Simulation summary

## ZnAl2SnN4 (Pm), Bi substituting for Sn, 1 in 4
DFT (r2SCAN) results
cell spin magnetic moment: 1 Bohr magnetons
largest local magnetic moment (spin contribution): 0.312 Bohr magnetons

## CaPS₃ (P2₁/c), I_S (site 3 of 3), 1 of 24 replaced
r2SCAN-L results
cell spin magnetic moment: 1 Bohr magnetons
largest local magnetic moment (spin contribution): 0.214 Bohr magnetons

## Na₅InS₄ (P2₁/m), v_Na⁰ (site 3 of 4), 40 atoms per supercell
AM05 results
remark: doubtful
cell spin magnetic moment: 0.275 Bohr magnetons
largest local magnetic moment (spin contribution): 0.017 Bohr magnetons

## CuH₆N₂Br (C2/c), Pb_Cu, 1 of 4 replaced
rVV10 results
cell spin magnetic moment: 1 Bohr magnetons
largest local magnetic moment (spin contribution): 0.182 Bohr magnetons